Relaxed structures from a DFT study of a free-standing (-111) film of 6 cation layers cut from monoclinic (P21/c) ZrO2; bare, doped with 1 Y for Zr and 1 interstitial H per 44 Å² cell

They can include metastable forms, forms that only their symmetry keeps from distorting, and reference structures, such as a clean host or a free molecule. Many lattices were held, and may come from another functional. Learned potentials proposed many of the starting structures, and made any amorphous part.

A film (1 H, 48 O, 1 Y and 23 Zr atoms), relaxed in r2SCAN+rVV10:
73
Lattice="6.7597 0 0 3.2553 6.5656 0 0 0 33" pbc="T T F"
O 8.554 4.415 6.987
O 5.566 3.549 7.423
O 0.292 0.193 7.527
O 3.396 2.381 7.898
Zr 3.561 4.507 7.873
Zr 5.409 1.595 8.143
O 7.284 6.564 8.143
Zr 2.078 0.884 8.422
Zr 7.18 4.498 8.414
O 7.374 2.335 8.936
O 5.176 5.458 9.133
O 2.372 4.609 9.483
O 5.154 1.892 10.114
O 2.365 1.16 10.501
O 6.925 4.288 10.721
Zr 7.134 2.093 11.049
O 0.177 0.039 11.181
Zr 5.403 5.664 11.281
Zr 8.879 5.04 11.476
O 4.088 4.121 11.615
Zr 3.867 2.091 11.746
O 7.369 6.456 12.056
O 1.895 2.998 12.256
O 5.818 2.215 12.623
O 5.181 6.118 13.309
O 9.121 5.299 13.686
O 3.639 1.869 13.889
Zr 7.131 6.219 14.212
O 6.927 4.179 14.334
Zr 2.131 3.286 14.473
Zr 5.621 2.615 14.637
O 7.581 1.721 14.764
Zr 3.877 6.246 14.889
O 4.118 4.032 15.22
O 5.39 0.599 15.418
O 5.833 6.354 15.806
O 1.921 3.705 16.467
O 5.869 2.89 16.852
O 3.64 6.026 17.05
Zr 3.888 3.815 17.37
O 3.678 1.774 17.514
Zr 5.64 0.87 17.638
Zr 2.368 0.21 17.811
O 7.583 5.875 17.934
Zr 7.375 3.835 18.056
O 0.859 1.622 18.394
O 5.391 4.756 18.589
O 2.575 3.954 18.941
O 5.435 1.24 19.654
O 2.615 0.481 20.048
O 7.15 3.612 20.211
Zr 7.372 1.399 20.56
O 3.686 5.925 20.703
Zr 5.637 5.022 20.813
Zr 2.367 4.364 20.941
O 4.314 3.445 21.046
Zr 4.157 1.409 21.261
O 7.596 5.751 21.584
O 2.134 2.345 21.794
O 6.1 1.6 22.142
O 5.43 5.287 22.864
O 2.594 4.616 23.079
O 3.857 1.12 23.394
Zr 7.454 5.532 23.759
Zr 2.397 2.579 23.898
Y 5.836 1.934 24.292
O 1.186 1.012 24.398
O 7.369 3.573 24.389
Zr 4.076 5.506 24.373
O 4.024 3.411 24.911
O 8.949 6.332 24.927
O 5.958 5.619 25.449
H 6.203 4.879 26.013

A film (1 H, 48 O, 1 Y and 23 Zr atoms), relaxed in r2SCAN+rVV10:
73
Lattice="6.7597 0 0 3.2553 6.5656 0 0 0 33" pbc="T T F"
O 8.563 4.412 7.013
O 5.576 3.544 7.449
O 0.301 0.186 7.553
O 3.406 2.373 7.918
Zr 3.571 4.5 7.899
Zr 5.418 1.589 8.169
O 7.295 6.558 8.175
Zr 2.088 0.879 8.448
Zr 7.19 4.491 8.44
O 7.383 2.329 8.961
O 5.185 5.452 9.16
O 2.384 4.596 9.511
O 5.163 1.892 10.139
O 2.374 1.156 10.526
O 6.934 4.283 10.748
Zr 7.143 2.089 11.075
O 0.185 0.033 11.202
Zr 5.411 5.659 11.307
Zr 8.888 5.035 11.502
O 4.099 4.117 11.647
Zr 3.877 2.086 11.772
O 7.378 6.451 12.08
O 1.905 2.993 12.283
O 5.828 2.205 12.649
O 5.189 6.123 13.335
O 9.129 5.299 13.712
O 3.648 1.866 13.917
Zr 7.14 6.217 14.238
O 6.935 4.176 14.349
Zr 2.139 3.284 14.5
Zr 5.629 2.614 14.662
O 7.592 1.72 14.8
Zr 3.886 6.243 14.915
O 4.125 4.032 15.243
O 5.4 0.598 15.444
O 5.844 6.341 15.834
O 1.927 3.722 16.491
O 5.877 2.896 16.876
O 3.649 6.027 17.078
Zr 3.897 3.819 17.396
O 3.685 1.774 17.519
Zr 5.649 0.875 17.661
Zr 2.375 0.216 17.836
O 7.596 5.882 17.981
Zr 7.383 3.839 18.082
O 0.865 1.629 18.412
O 5.401 4.76 18.615
O 2.586 3.933 18.969
O 5.438 1.284 19.673
O 2.622 0.5 20.069
O 7.155 3.624 20.24
Zr 7.378 1.414 20.583
O 3.688 5.935 20.675
Zr 5.641 5.039 20.834
Zr 2.374 4.384 20.963
O 4.33 3.465 21.103
Zr 4.164 1.426 21.28
O 7.598 5.77 21.594
O 2.141 2.36 21.81
O 6.116 1.565 22.177
O 5.412 5.375 22.88
O 2.621 4.665 23.087
O 3.855 1.156 23.416
Zr 7.466 5.562 23.762
Zr 2.392 2.609 23.901
O 7.332 3.594 24.228
Y 5.829 1.976 24.324
Zr 4.083 5.538 24.403
O 1.204 1.076 24.562
O 4.008 3.445 24.92
O 8.95 6.364 24.946
O 6.002 5.603 25.456
H 6.071 6.402 25.987

A film (1 H, 48 O, 1 Y and 23 Zr atoms), relaxed in r2SCAN+rVV10:
73
Lattice="6.7597 0 0 3.2553 6.5656 0 0 0 33.1" pbc="T T F"
O 8.547 4.402 7.005
O 5.56 3.536 7.442
O 0.286 0.18 7.544
O 3.39 2.367 7.914
Zr 3.555 4.493 7.891
Zr 5.403 1.581 8.162
O 7.278 6.551 8.163
Zr 2.072 0.872 8.44
Zr 7.174 4.484 8.431
O 7.367 2.321 8.955
O 5.169 5.445 9.15
O 2.367 4.593 9.501
O 5.147 1.882 10.133
O 2.358 1.148 10.519
O 6.918 4.275 10.739
Zr 7.127 2.081 11.069
O 0.169 0.025 11.197
Zr 5.396 5.651 11.297
Zr 8.873 5.026 11.494
O 4.082 4.109 11.635
Zr 3.86 2.08 11.766
O 7.362 6.443 12.072
O 1.888 2.985 12.276
O 5.811 2.2 12.643
O 5.173 6.109 13.324
O 9.113 5.287 13.704
O 3.631 1.858 13.909
Zr 7.125 6.208 14.225
O 6.92 4.167 14.348
Zr 2.122 3.274 14.498
Zr 5.611 2.606 14.656
O 7.574 1.709 14.79
Zr 3.869 6.232 14.903
O 4.107 4.021 15.241
O 5.382 0.588 15.434
O 5.827 6.336 15.818
O 1.91 3.702 16.492
O 5.862 2.882 16.87
O 3.632 6.017 17.065
Zr 3.876 3.806 17.397
O 3.67 1.763 17.525
Zr 5.633 0.864 17.646
Zr 2.36 0.194 17.817
O 7.579 5.87 17.958
Zr 7.364 3.831 18.086
O 0.855 1.614 18.403
O 5.383 4.748 18.601
O 2.567 3.934 18.978
O 5.441 1.266 19.663
O 2.595 0.481 20.04
O 7.134 3.599 20.24
Zr 7.377 1.39 20.549
O 3.673 5.926 20.718
Zr 5.631 5.021 20.862
Zr 2.358 4.366 20.984
O 4.312 3.445 21.11
Zr 4.114 1.403 21.225
O 7.631 5.777 21.534
O 2.111 2.322 21.782
O 6.101 1.583 22.194
O 5.475 5.39 22.85
O 2.525 4.572 23.162
O 3.848 1.138 23.306
Zr 7.429 5.537 23.736
Zr 2.373 2.554 23.877
O 7.169 3.528 24.142
Zr 5.802 1.923 24.166
Y 4.113 5.514 24.534
O 1.085 1.191 24.587
O 4.146 3.159 24.852
O 8.834 6.561 24.89
O 6.167 5.69 25.487
H 6.452 6.376 26.095

A film (1 H, 48 O, 1 Y and 23 Zr atoms), relaxed in r2SCAN+rVV10:
73
Lattice="6.7597 0 0 3.2553 6.5656 0 0 0 32.4" pbc="T T F"
O 8.529 4.484 6.991
O 5.54 3.621 7.429
O 0.266 0.268 7.531
O 3.37 2.46 7.923
Zr 3.535 4.583 7.879
O 3.997 0.073 8.129
Zr 5.381 1.668 8.149
Zr 2.052 0.957 8.429
Zr 7.154 4.573 8.417
O 7.348 2.409 8.945
O 5.15 5.532 9.139
O 2.34 4.705 9.485
O 5.131 1.945 10.123
O 2.34 1.227 10.51
O 6.899 4.36 10.727
Zr 7.107 2.164 11.056
O 0.154 0.112 11.213
Zr 5.377 5.733 11.293
Zr 8.854 5.109 11.482
O 4.056 4.187 11.597
Zr 3.843 2.16 11.755
O 7.345 6.523 12.073
O 1.869 3.068 12.264
O 5.788 2.311 12.627
O 5.162 6.144 13.326
O 9.094 5.355 13.699
O 3.616 1.927 13.896
Zr 7.108 6.278 14.226
O 6.91 4.244 14.4
Zr 2.106 3.342 14.479
O 7.55 1.772 14.722
Zr 5.602 2.662 14.652
Zr 3.85 6.307 14.904
O 4.098 4.086 15.225
O 5.369 0.655 15.436
O 5.798 6.47 15.813
O 1.921 3.672 16.492
O 5.842 2.92 16.874
O 3.621 6.042 17.059
Zr 3.864 3.86 17.356
O 3.679 1.819 17.649
Zr 5.624 0.896 17.693
Zr 2.359 0.223 17.827
O 7.555 5.873 17.851
Zr 7.383 3.848 18.09
O 0.851 1.639 18.376
O 5.371 4.754 18.629
O 2.577 4.039 18.991
O 5.387 1.083 19.728
H 4.469 3.133 19.82
O 2.678 0.393 20.086
O 7.179 3.675 20.248
Y 7.405 1.396 20.642
O 4.383 3.314 20.766
Zr 5.708 5.049 20.879
Zr 2.356 4.364 21.048
O 3.738 5.802 20.969
Zr 4.158 1.222 21.392
O 7.627 5.717 21.715
O 2.338 2.343 21.872
O 5.965 1.781 22.316
O 5.482 5.021 22.915
O 2.561 4.471 23.251
O 3.863 0.965 23.52
Zr 2.431 2.488 23.965
O 1.081 0.899 24.128
Zr 7.342 5.394 24.058
Zr 5.848 1.775 24.279
O 7.321 3.329 24.533
Zr 4.185 5.409 24.455
O 4.201 3.164 24.869
O 8.982 6.376 25.004
O 5.911 5.579 25.409

A film (1 H, 48 O, 1 Y and 23 Zr atoms), relaxed in r2SCAN+rVV10:
73
Lattice="6.7597 0 0 3.2553 6.5656 0 0 0 32.4" pbc="T T F"
O 8.57 4.396 7.017
O 5.584 3.525 7.452
O 0.309 0.165 7.556
O 3.413 2.347 7.902
Zr 3.58 4.477 7.901
Zr 5.427 1.568 8.171
O 7.308 6.537 8.2
Zr 2.095 0.861 8.449
Zr 7.199 4.469 8.445
O 7.39 2.308 8.961
O 5.193 5.432 9.161
O 2.398 4.56 9.517
O 5.169 1.886 10.14
O 2.381 1.142 10.526
O 6.943 4.262 10.748
Zr 7.151 2.071 11.078
O 0.192 0.012 11.189
Zr 5.42 5.64 11.302
Zr 8.896 5.019 11.506
O 4.112 4.103 11.668
Zr 3.885 2.068 11.774
O 7.382 6.435 12.072
O 1.914 2.976 12.286
O 5.837 2.168 12.653
O 5.198 6.132 13.329
O 9.13 5.298 13.71
O 3.654 1.849 13.92
Zr 7.141 6.206 14.237
O 6.935 4.16 14.303
Zr 2.142 3.273 14.5
Zr 5.63 2.623 14.661
O 7.6 1.714 14.832
Zr 3.905 6.226 14.905
O 4.117 4.023 15.222
O 5.411 0.59 15.445
O 5.86 6.288 15.843
O 1.907 3.783 16.478
O 5.857 2.913 16.863
O 3.649 6.005 17.06
O 3.662 1.763 17.428
Zr 3.866 3.824 17.401
Zr 5.652 0.864 17.562
Zr 2.366 0.226 17.857
O 7.628 5.914 18.046
Zr 7.395 3.848 18.097
O 0.814 1.616 18.344
O 5.395 4.745 18.609
O 2.574 3.847 18.994
O 5.277 1.519 19.642
H 5.1 2.483 19.697
O 2.653 0.479 20.071
O 7.152 3.711 20.261
Y 7.395 1.45 20.648
O 3.615 5.872 20.624
Zr 5.61 5.048 20.857
O 4.331 3.429 21.089
Zr 2.357 4.404 21.062
Zr 4.021 1.359 21.464
O 7.579 5.807 21.682
O 2.191 2.365 21.946
O 5.96 1.618 22.334
O 5.335 5.47 22.854
O 2.549 4.611 23.227
O 3.795 1.14 23.547
Zr 2.366 2.642 24.011
Zr 7.293 5.557 23.982
Zr 5.795 1.895 24.283
O 7.19 3.502 24.281
O 1.043 1.116 24.484
Zr 4.142 5.566 24.484
O 4.154 3.325 24.877
O 8.904 6.486 24.98
O 5.901 5.639 25.383

A film (1 H, 48 O, 1 Y and 23 Zr atoms), relaxed in r2SCAN+rVV10:
73
Lattice="6.7597 0 0 3.2553 6.5656 0 0 0 32.4" pbc="T T F"
O 8.562 4.477 6.984
O 5.574 3.613 7.422
O 0.3 0.257 7.522
O 3.404 2.447 7.9
Zr 3.569 4.571 7.871
O 4.034 0.062 8.132
Zr 5.416 1.658 8.141
Zr 2.085 0.949 8.417
Zr 7.189 4.562 8.41
O 7.381 2.398 8.934
O 5.184 5.522 9.13
O 2.38 4.681 9.481
O 5.162 1.948 10.112
O 2.373 1.22 10.497
O 6.934 4.349 10.717
Zr 7.142 2.155 11.048
O 0.188 0.101 11.192
Zr 5.413 5.724 11.272
Zr 8.889 5.098 11.479
O 4.096 4.182 11.606
Zr 3.873 2.152 11.746
O 7.377 6.516 12.055
O 1.904 3.058 12.256
O 5.822 2.287 12.618
O 5.199 6.157 13.31
O 9.127 5.358 13.694
O 3.647 1.924 13.889
Zr 7.135 6.276 14.211
O 6.939 4.239 14.339
Zr 2.138 3.34 14.494
Zr 5.625 2.693 14.63
O 7.582 1.772 14.758
Zr 3.905 6.288 14.886
O 4.117 4.084 15.226
O 5.402 0.659 15.417
O 5.849 6.426 15.816
O 1.923 3.731 16.488
O 5.863 2.949 16.842
O 3.648 6.053 17.035
Zr 3.866 3.858 17.42
Zr 5.675 0.936 17.518
O 3.695 1.814 17.563
Zr 2.368 0.245 17.852
O 7.606 5.924 17.927
Zr 7.39 3.872 18.109
O 7.556 1.646 18.357
O 5.4 4.789 18.596
O 2.56 4.01 18.989
H 4.93 0.086 19.574
O 5.322 0.972 19.701
O 2.657 0.434 20.08
O 7.159 3.651 20.241
Y 7.388 1.39 20.657
O 3.686 5.807 20.839
Zr 5.622 4.976 20.888
O 4.332 3.331 20.995
Zr 2.376 4.328 21.1
Zr 4.049 1.358 21.47
O 7.597 5.734 21.688
O 2.19 2.319 21.963
O 5.964 1.665 22.341
O 5.404 5.228 22.917
O 2.554 4.518 23.271
O 3.815 1.053 23.543
Zr 2.384 2.553 24.044
Zr 7.316 5.46 24.012
Zr 5.817 1.815 24.304
O 1.058 0.993 24.375
O 7.242 3.409 24.439
Zr 4.171 5.466 24.512
O 4.172 3.225 24.917
O 8.927 6.418 25.002
O 5.918 5.599 25.416

A film (1 H, 48 O, 1 Y and 23 Zr atoms), relaxed in r2SCAN+rVV10:
73
Lattice="6.7597 0 0 3.2553 6.5656 0 0 0 32.4" pbc="T T F"
O 8.57 4.417 6.996
O 5.581 3.552 7.431
O 0.309 0.192 7.534
O 3.412 2.381 7.901
Zr 3.578 4.508 7.882
Zr 5.423 1.596 8.148
O 7.3 6.565 8.149
Zr 2.094 0.883 8.427
Zr 7.196 4.499 8.422
O 7.389 2.335 8.94
O 5.193 5.459 9.145
O 2.39 4.607 9.494
O 5.168 1.897 10.118
O 2.383 1.162 10.506
O 6.94 4.29 10.729
Zr 7.154 2.096 11.051
O 0.195 0.039 11.184
Zr 5.417 5.667 11.296
Zr 8.894 5.043 11.485
O 4.108 4.123 11.637
Zr 3.884 2.09 11.753
O 7.38 6.456 12.069
O 1.913 3.001 12.257
O 5.838 2.202 12.623
O 5.196 6.141 13.33
O 9.132 5.317 13.694
O 3.657 1.87 13.905
Zr 7.14 6.22 14.235
O 6.949 4.18 14.352
Zr 2.155 3.301 14.484
Zr 5.642 2.603 14.633
O 7.6 1.728 14.792
Zr 3.882 6.261 14.905
O 4.177 4.065 15.169
O 5.39 0.59 15.451
O 5.851 6.334 15.861
O 2.035 3.728 16.452
O 5.779 2.85 16.821
O 3.628 6.009 17.065
Zr 3.957 3.852 17.288
O 3.63 1.807 17.635
Zr 5.603 0.865 17.701
Zr 2.359 0.189 17.866
Y 7.34 3.795 18.086
O 7.593 5.951 18.098
O 0.82 1.53 18.486
O 5.313 4.777 18.673
H 2.848 2.755 19.094
O 2.699 3.719 19.115
O 5.402 1.365 19.756
O 2.569 0.516 20.131
O 7.154 3.611 20.403
Zr 7.34 1.394 20.635
O 3.587 5.907 20.696
Zr 5.598 5.006 20.88
Zr 2.304 4.409 21.202
O 4.304 3.465 21.301
Zr 4.102 1.392 21.351
O 7.544 5.794 21.689
O 2.11 2.314 21.909
O 6.08 1.525 22.296
O 5.311 5.532 22.884
O 2.527 4.607 23.264
O 3.848 1.166 23.483
Zr 2.373 2.593 23.98
Zr 7.277 5.578 23.977
O 7.165 3.501 24.169
Zr 5.804 1.904 24.253
Zr 4.15 5.565 24.514
O 1.06 1.142 24.586
O 4.157 3.32 24.861
O 8.907 6.503 24.964
O 5.915 5.629 25.404

A film (1 H, 48 O, 1 Y and 23 Zr atoms), relaxed in r2SCAN+rVV10:
73
Lattice="6.7597 0 0 3.2553 6.5656 0 0 0 32.4" pbc="T T F"
O 8.6 4.428 6.993
O 5.611 3.563 7.429
O 0.339 0.203 7.53
O 3.442 2.392 7.899
Zr 3.607 4.519 7.879
O 4.074 0.01 8.144
Zr 5.453 1.608 8.147
Zr 2.124 0.896 8.423
Zr 7.227 4.51 8.418
O 7.419 2.346 8.937
O 5.223 5.472 9.141
O 2.419 4.616 9.491
O 5.199 1.906 10.116
O 2.411 1.175 10.503
O 6.971 4.299 10.726
Zr 7.182 2.106 11.048
O 0.224 0.049 11.183
Zr 5.448 5.676 11.286
Zr 8.925 5.051 11.486
O 4.138 4.132 11.625
Zr 3.907 2.103 11.752
O 7.414 6.469 12.058
O 1.937 3.008 12.268
O 5.867 2.217 12.621
O 5.225 6.145 13.32
O 9.173 5.308 13.688
O 3.677 1.887 13.892
Zr 7.185 6.237 14.218
O 6.973 4.191 14.318
Zr 2.163 3.31 14.496
Zr 5.669 2.618 14.621
O 0.877 1.744 14.806
Zr 3.935 6.267 14.894
O 4.146 4.037 15.197
O 5.454 0.613 15.367
O 5.918 6.37 15.839
O 1.942 3.782 16.522
O 5.884 2.995 16.823
O 3.758 5.976 17.049
Zr 3.968 3.85 17.303
O 3.603 1.831 17.601
Y 5.653 0.846 17.683
Zr 2.386 0.196 17.862
Zr 7.322 3.814 18.097
O 7.528 5.803 18.144
O 0.919 1.659 18.5
O 5.34 4.702 18.694
H 2.749 2.79 19.058
O 2.64 3.761 19.08
O 5.426 1.384 19.839
O 2.58 0.509 20.137
O 7.171 3.647 20.314
Zr 7.345 1.414 20.641
O 3.602 5.92 20.662
Zr 5.606 5.024 20.882
Zr 2.314 4.438 21.196
O 4.296 3.491 21.29
Zr 4.116 1.41 21.356
O 7.545 5.792 21.703
O 2.1 2.353 21.902
O 6.1 1.563 22.323
O 5.309 5.553 22.884
O 2.538 4.636 23.26
O 3.853 1.192 23.488
Zr 2.378 2.622 23.979
Zr 7.283 5.604 23.983
O 7.175 3.53 24.184
Zr 5.812 1.931 24.271
Zr 4.154 5.591 24.518
O 1.069 1.17 24.596
O 4.158 3.348 24.868
O 8.913 6.526 24.971
O 5.919 5.655 25.407

A film (1 H, 48 O, 1 Y and 23 Zr atoms), relaxed in r2SCAN+rVV10:
73
Lattice="6.7597 0 0 3.2553 6.5656 0 0 0 32.4" pbc="T T F"
O 8.576 4.427 6.987
O 5.589 3.557 7.421
O 0.315 0.197 7.52
O 3.419 2.382 7.876
Zr 3.585 4.511 7.872
Zr 5.431 1.601 8.138
O 4.056 0.005 8.155
Zr 2.101 0.891 8.413
Zr 7.204 4.502 8.412
O 7.396 2.34 8.927
O 5.199 5.465 9.127
O 2.4 4.597 9.487
O 5.175 1.916 10.107
O 2.387 1.175 10.492
O 6.948 4.292 10.718
Zr 7.162 2.102 11.04
O 0.196 0.044 11.155
Zr 5.425 5.672 11.273
Zr 8.902 5.051 11.477
O 4.116 4.13 11.632
Zr 3.886 2.098 11.74
O 7.391 6.466 12.043
O 1.918 3.008 12.261
O 5.846 2.198 12.617
O 5.192 6.158 13.286
O 9.145 5.326 13.701
O 3.66 1.889 13.889
Zr 7.143 6.244 14.217
O 6.963 4.184 14.303
Zr 2.148 3.312 14.485
Zr 5.654 2.621 14.613
O 7.61 1.741 14.777
Zr 3.909 6.278 14.886
O 4.143 4.046 15.194
O 5.399 0.641 15.457
O 5.852 6.295 15.76
O 1.967 3.682 16.527
O 5.932 2.971 16.808
O 3.603 6.017 17.058
Zr 4.002 3.892 17.284
O 3.797 1.888 17.629
Zr 5.651 0.896 17.699
Y 2.379 0.247 17.867
Zr 7.357 3.845 18.09
O 7.727 5.839 18.093
O 7.521 1.701 18.511
O 5.399 4.675 18.684
H 2.872 2.801 19.088
O 2.655 3.751 19.077
O 5.394 1.299 19.791
O 2.55 0.54 20.2
O 7.182 3.662 20.323
Zr 7.329 1.426 20.64
O 3.608 5.924 20.676
Zr 5.603 5.031 20.878
Zr 2.31 4.445 21.194
O 4.296 3.481 21.259
Zr 4.094 1.414 21.364
O 7.543 5.798 21.708
O 2.089 2.372 21.918
O 6.083 1.587 22.304
O 5.312 5.518 22.894
O 2.534 4.638 23.263
O 3.844 1.19 23.485
Zr 2.37 2.627 23.985
Zr 7.276 5.599 23.987
O 7.175 3.529 24.219
Zr 5.804 1.93 24.267
Zr 4.151 5.588 24.521
O 1.059 1.16 24.567
O 4.157 3.342 24.871
O 8.904 6.532 24.971
O 5.913 5.665 25.413
